compound & space group & case & theory & remark & calculated smallest direct gap [eV] & lab value \\
\hline
SnTiHf2C4 & No. 156 & - & DD-RSH-CAM & - & 1.842 & - \\
AlIn3N2PAs & P1 & -1% uniaxial strain along [001] & M08-SO & - & 2.955 & - \\
Sr2ZnBiAs & Cmc21 & - & DFT (PBEsol) & doubtful: the gap is so narrow that the bands may be crossed or inverted & 0.252 & - \\
ordered PbSe0.5S0.25Te0.25 & No. 6 & - & mBEEF & - & 1.359 & - \\
K3FrBr4 & No. 65 & - & HSE06 hybrid DFT & - & 5.181 & - \\
SnPb7Te8 & No. 123 & - & r2SCAN meta-GGA & - & 0.614 & - \\
RbC2N2Br & No. 12 & under biaxial strain of -2.25% in the (001) plane, other dimensions fixed & DSH & - & 9.465 & - \\
AlAs & - & -0.75% equibiaxial strain in (001) & DD-RSH-CAM & - & 2.901 & unstrained AlAs (zincblende, F-43m): smallest direct gap 2.95 eV (300 K) \\